Compound; Space group; Case; Theory; Result
RbTlSiS3; C2/m; -; r2SCAN+rVV10; "electrons per atom (filled shells, Rb 4p) 6.0; band centre from the valence band top (filled shells, Rb 4p) -10.22 eV; electrons per atom (filled shells, Tl 6s) 1.9; band centre from the valence band top (filled shells, Tl 6s) -3.74 eV; electrons per atom (filled shells, Tl 6p) 0.9; electrons per atom (filled shells, Si 3p) 2.2"
manganese orthostannate; Pbam, orthorhombic; -; HSE; "calculated least direct gap 1.97 eV; calculated band gap with spin-orbit coupling 1.97 eV"
Mg3Rh2PdIn3; P-62m; -; r²SCAN; "absorption of a small sphere in water (400 to 700 nm) 20 μm²/μm³; absorption of a small sphere in water (700 to 1350 nm) 5.4 μm²/μm³"
Na2CoCl4; Pnma; -; r2SCAN+U; "bulk over shear modulus 2.30; longitudinal sound speed 3.62 km/s; transverse sound speed 1.90 km/s; mean sound speed 2.12 km/s; Debye temperature 216 K; minimum lattice thermal conductivity 0.48 W/(m K)"
VMoIr₆; P-6m2, hexagonal; -; r²SCAN; "field gradient Vzz (V) -1.58 ×10²¹ V/m²; field gradient's asymmetry (V) 0.00; quadrupole coupling size (V) 1.99 MHz; highest NQR line (V) 0.426 MHz; field gradient Vzz (Mo) -2.74 ×10²¹ V/m²; field gradient's asymmetry (Mo) 0.00"
Ti₇Al; Fm-3m, cubic; -; r²SCAN; net moment 0.04 μB per atom
dipotassium hexabromoosmate; I4/mmm, tetragonal; recoil-free γ-ray resonance absorption by osmium-189; r2SCAN+rVV10; isomer shift against a source of ¹⁸⁹Ir (Os) 1.01 mm/s
CuNbF₆; Fm-3m, cubic; -; r²SCAN; distance to the next valence band 0.00 eV
Co₆Zn₂CN; P4/mmm, tetragonal; -; r²SCAN; highest NQR line (N) 0.038 MHz
Sb₄O₅Cl₂; P2₁/c, monoclinic; -; r2SCAN+rVV10; "mean Bader charge (Sb) 1.98 e; mean Bader charge (O) -1.30 e; mean Bader charge (Cl) -0.73 e"
VTc₂O₈; C2/m, monoclinic; -; r²SCAN; Curie Weiss temperature -733 K
NbPd4Zn5; P4/mmm; -; r²SCAN; "electrons per atom (filled shells, Nb 4d) 4.7; band centre from the Fermi level (filled shells, Nb 4d) -1.88 eV; electrons per atom (filled shells, Pd 4d) 9.6; band centre from the Fermi level (filled shells, Pd 4d) -3.29 eV; electrons per atom (filled shells, Zn 3d) 10; band centre from the Fermi level (filled shells, Zn 3d) -7.41 eV"
half-Heusler MgPdSb; F-43m; -; r²SCAN; states at Fermi level with spin-orbit coupling 0.39 per eV per atom
Y₃Pt₂AgIn₃; P-62m, hexagonal; -; r²SCAN; "nearest neighbours (Ag–In) 2.81 Å; nearest neighbours (Pt–In) 2.89 Å; nearest neighbours (Y–Pt) 3.02 Å"
Co₈Ge₂B₃; Pmmn, orthorhombic; -; r²SCAN; energy of formation -0.10 eV per atom
Y₂HfRh₅B₂; P4/mbm, tetragonal; -; r²SCAN; "states at the Fermi level per eV per atom of its element (Y 4d) 0.13; states at the Fermi level per eV per atom of its element (Hf 5d) 0.24; states at the Fermi level per eV per atom of its element (Rh 4d) 0.24; states at the Fermi level per eV per atom of its element (B 2p) 0.13"